Calculated properties

Sc<sub>3</sub>ZnO (scandium zinc oxide) in No. 176 by r²SCAN -> reflectivity for light of wavelength 450 nm 44 %, reflectivity for light of wavelength 550 nm 48 %, reflectivity for light of wavelength 633 nm 43 %, reflectivity for light of wavelength 650 nm 42 %
intermetallic HfAg<sub>9</sub> in No. 12 by r²SCAN -> width of the hyperbolic region 0.00 eV, mean ε2 over 800–2500 nm (interband only, no Drude term) 41
Ba<sub>2</sub>Au<sub>2</sub>HgH<sub>6</sub> (barium gold mercury hydride) in No. 12 by r2SCAN shifted to the HSE06 gap -> calculated absorption threshold measured from the band-gap energy 0.36 eV, E<sub>onset</sub> (direct absorption, α = 10/μm) 1.96 eV, α<sub>dir</sub>(589 nm) 14 per μm, limiting efficiency of a 0.5-micrometre-thick solar cell based on the direct absorption spectrum 22.5 %
VTl<sub>3</sub>Se<sub>2</sub>S<sub>2</sub> in No. 42 by r2SCAN+rVV10 shifted to the HSE06 gap -> calculated absorption threshold measured from the band-gap energy 0.10 eV, E<sub>onset</sub> (direct absorption, α = 10/μm) 2.53 eV, α<sub>dir</sub>(589 nm) 0.73 per μm, limiting efficiency of a 0.5-micrometre-thick solar cell based on the direct absorption spectrum 18.6 %